First-principles data

| crystal | case | functional | remark | energy of the In_Rh–V_Rh pair relative to the most stable In state there [eV] |
|---|---|---|---|---|
| In diffusion along the coincidence interface of Rh(111) with Ti-terminated TiN(111) | matched at 16:13 surface cells, rotated by 13.9°, TiN strained by -0.4% and -0.4% | r2SCAN | this method missed its lab check; an idealized interface; metastable, as the host can rebuild around the defect | 1.23 |